Simulation summary

[r2SCAN+rVV10] clean Ge(100)-p(2×2) surface with asymmetric dimers, surface Ge atom (bonded to 3 Ge, and to I of the adsorbate; 0.5 Å below the adsorbate-free surface's top heavy atom; one of 2 alike) beside reacted SiH2I2 (split into H2ISi (on Ge) and I (on Ge)), areal coverage of 0.78 per square nanometer (remark: other products may be lower): shortest bond length Ge-Ge = 2.46 Å, longest bond length Ge-Ge = 2.52 Å, bond length Ge-I (to the adsorbate) = 2.58 Å